Simulation summary

crystal	symmetry	functional	excess enthalpy over a mechanical mixture of Pnnm PtO₂ and Pnnm SnO₂ [meV atom⁻¹]
Sn₃PtO₈	Immm	WC	26.27